DFT results

Task: estimate the HISS result for Re3Si (Pm-3n, cubic).
Answer: theoretical band gap 0.00 eV